Calculated properties

CoAl5 (space group P-3m1), (11-20) surface plane, 8.4 Å film by HSE -> net magnetization 0.24 μB/atom
zinc telluride (ZnTe) (space group R-3m), 2D form, 3 layers by HISS -> conduction-band effective mass 0.12 m0
Mn6Co5Pt (space group Immm), (001) surface plane, 6.1 Å film by GGA-PBEsol -> density of electronic states g(E) within roughly 0.2 eV on either side of the Fermi level 1.226 states/eV per atom, spin polarisation near the Fermi level 19.51 %, largest local magnetic moment (spin contribution) 3.432 μ_B
cadmium germanium nitride (CdGeN2) (space group Pna2_1), (010) surface plane, 3.4 Å film by r²SCAN -> conduction band minimum below the vacuum level 4.11 eV
c-zirconium(IV) nitride (space group I-43d), Mg on the Zr site (MgZr), 1 in 12 by r2SCAN+rVV10+SOC (remark: doubtful) -> substitution energy E_sub 4.74 eV
SrMg2Ag2Sn2 (space group R-3m) by LDA (remark: doubtful: it includes the strain energy of another functional's geometry) -> formation energy -0.40 eV/atom
Mg2RuGa3 (space group R-3m), neutral Ga-on-Ru antisite defect (GaRu), 24-atom cell by r²SCAN -> mean radial displacement of the defect's first coordination shell (positive outward) 0.023 Å, maximum change in position of a host atom 0.066 Å
Li2RaSnSe4 (space group I-42m), (100) surface plane, 3.6 Å film by GGA-PBEsol -> γ_surf 0.37 J m⁻²
scheelite-type zirconium silicate, C on the Si site (CSi), 1 in 4 by B1WC -> theoretical largest energy gap near the Fermi level 5.298 eV, theoretical E_gap (HOMO-LUMO) 5.298 eV; vs experimental value: undoped ZrSiO4 (amorphous): band gap 6.0 eV
MnCr2Se4 (space group P-1), neutral H interstitial (H_i), 28-atom cell, from the pure elements by r²SCAN (remark: doubtful: it includes the strain energy of another functional's geometry) -> E_f 1.86 eV
HfZrNbN2 (space group R3m) by GGA-PBEsol -> formation energy -1.47 eV/atom
CrCdO6I (space group P312), (11-20) surface plane, 5.1 Å film by GGA-PBEsol (remark: not the ground state) -> conduction band minimum below the vacuum level 5.16 eV